CH2C* → CHC* + H* on Ru(10-11) was studied in harmonic transition-state theory on RPBE//rev-vdW-DF2, where its log10 of the forward rate constant in s⁻¹ at 200 °C equals 9.4, its log10 of the forward rate constant in s⁻¹ at 300 °C equals 10.1, its log10 of the forward rate constant in s⁻¹ at 400 °C equals 10.5 and its log10 of the reverse rate constant in s⁻¹ at 300 °C, per site at unit coverages equals 7.2.
Within DFT (PBEsol), wurtzite-type ZnO containing La at 12.5% of cation sites and charge-balancing cation vacancies at 6.25% of cation sites (fully relaxed, single Zn39La6O48 SQS, single domain) (remark: the same calculation in r2SCAN+rVV10 missed its lab check) is found to have a d33,f with in-plane substrate clamping, along c of 8.06 pm/V.
Within RPBE, off-center C on Al's site in Ru2Al3 in I4/mmm (the 2a Al site) (remark: not checked against measurements) is found to have a formation energy relative to the most stable C site in the extreme Ru-rich limit, where a native defect has zero formation energy of 1.70 eV, a formation energy relative to the most stable C site in the extreme Al-rich limit, where a native defect has zero formation energy of 2.42 eV and a ΔEf relative to the most stable C site (midpoint chemical potentials) of 1.73 eV.
interstitial H in amorphous In-Ga-Zn oxide (In:Ga:Zn = 2:3:1) (charge -1, as a hydroxyl whose O is bonded to In at 2.21 Å, In at 2.30 Å, with the next O 2.7 Å from H) was studied in DFT (r2SCAN) (remark: a learned potential made the glass; this method's wavenumbers just missed their lab check), where its O-H stretching vibration wavenumber without anharmonic correction equals 3689 1/cm, its O-H bond length equals 0.970 Å and its net charge on H by Bader partitioning equals 0.56 e.